Computed values

B3LYP-D4/C-PCM with no outer waters run on aqueous [Ag(CH2N5)(OH)]⁻, linear, singlet, ligand bound by 1 ring N; ligand, in any protonation state: 5-aminotetrazolate finished: Ag–N_ring bond distance = 2.085 Å, Ag–OH bond length = 2.072 Å